Simulation summary

With DFT-HSE06, we obtain for Na2Th(PO4)2 (No. 15) a theoretical minimum direct energy gap of 6.90 eV, a theoretical SOC-corrected band gap of 6.91 eV and a theoretical direct band gap with SOC of 6.91 eV.
With r²SCAN+U, we obtain for FeAlIrO6 (No. 163) a zz component of the Fe electric-field-gradient tensor in its principal axis system of -0.21 ×10²¹ V/m², an electric field gradient asymmetry η at the iron nucleus of 0.00, a zz component of the Al electric-field-gradient tensor in its principal axis system of 0.14 ×10²¹ V/m², an electric field gradient asymmetry η at the aluminum nucleus of 0.00, an absolute value of the nuclear quadrupole coupling constant of aluminum of 0.499 MHz and a frequency of the uppermost Al NQR line of 0.150 MHz.
Calculations on ZnC8O4F4·4H2O (No. 2) with r²SCAN+rVV10 yield a bulk modulus B0 of 30 GPa.
Calculations on Sr2Zn4InSi3 (No. 115) with DFT-r2SCAN yield an average atomic basin volume of strontium from Bader analysis of 18.6 Å^3, an average atomic basin volume of zinc from Bader analysis of 17.1 Å^3, an average atomic basin volume of indium from Bader analysis of 23.6 Å^3 and an average atomic basin volume of silicon from Bader analysis of 23.9 Å^3.
Calculations on LiMnAs2O7 (No. 1) with r²SCAN+U yield a shortest As–O bond length of 1.65 Å, a shortest Mn–O bond length of 1.90 Å and a shortest Li–O bond length of 2.02 Å.
With DFT-r2SCAN, we obtain for ScCoRuAl (No. 216) an enthalpy of formation of -0.5 eV/atom.
With DFT-HSE06, we obtain for AlTa2O6 (No. 136) a theoretical bandgap energy of 1.5 eV.
Calculations on Sc2S3 (No. 70) with DFT-r2SCAN yield a modulus of rigidity of 41.8 GPa, a modulus of elasticity in tension of 102 GPa, a Poisson ratio of 0.22, a volumetric mass density of 2.89 g/cm^3, a bulk modulus −V(∂P/∂V) of 61.5 GPa and a universal anisotropy index A^U of 0.11. Experiment gives it a density of 2.897 g/cm³ (directly measured density).